Task: estimate the HSE06 result for Ca3Ni2Sn4 (#12).
Answer: theoretical E_gap 0.00 eV

Task: estimate the HSE06 result for a (010)-oriented surface of AgF8GaNi2 (#65) (film 10.1 angstroms in thickness).
Answer: theoretical E_gap 3.36 eV